{"formula": "suspended 6-cation-layer-thick TiO₂ membrane cut parallel to the (001) plane of anatase (I41/amd)", "case": "(2×2) cell, 3 NH₃(ads)/57 Å² on each side", "xc": "r²SCAN+rVV10", "remark": "not checked against measurements", "in-plane surface stress τ in the direction of the 7.55 Å cell vector (positive in tension) [N/m]": 0.44, "shear surface stress abs(f12) (axis 1 along the 7.55 Å lattice vector) [N/m]": 0.12}